First-principles data

With r2SCAN+D3(BJ), we obtain for trigonal TiPt2Se6 (P-3m1) (at a pressure of 8 GPa) a relative volume change of -12.42 %.

With r2SCAN, we obtain for Sc5FePo6 (P-31m) (remark: not the ground state; without LO-TO splitting) a highest-frequency Γ mode without LO–TO splitting of 196 1/cm.